Calculated properties

CHCCHCHCCH* on W(110) by rev-vdW-DF2 → change in zero-point energy upon adsorption 0.06 eV, Bader charge on the adsorbate (net) -2.41 e, adsorption-induced work function change at a coverage of one adsorbate per 1.14 nm² -0.59 eV, highest harmonic wavenumber of the adsorbate 3045 1/cm
SiClI3 adsorbate on the silicon-terminated (111) face of TiSi2 in the C54 structure by rev-vdW-DF2 → change in zero-point energy upon adsorption 0.01 eV, Bader charge on the adsorbate (net) -0.08 e, adsorption-induced work function change at a coverage of one adsorbate per 1.36 nm² -0.15 eV, highest harmonic wavenumber of the adsorbate 526 1/cm
O3* on Ru(10-15) by rev-vdW-DF2 (remark: some starts fell apart, so it may be short-lived) → change in zero-point energy upon adsorption -0.01 eV, Bader charge on the adsorbate (net) -0.83 e, adsorption-induced work function change at a coverage of one adsorbate per 1.35 nm² 0.39 eV, highest harmonic wavenumber of the adsorbate 772 1/cm
AlH2F* on Mo(110) by rev-vdW-DF2 (remark: some starts fell apart, so it may be short-lived) → change in zero-point energy upon adsorption 0.04 eV, Bader charge on the adsorbate (net) -0.27 e, adsorption-induced work function change at a coverage of one adsorbate per 1.12 nm² 0.51 eV, highest harmonic wavenumber of the adsorbate 1499 1/cm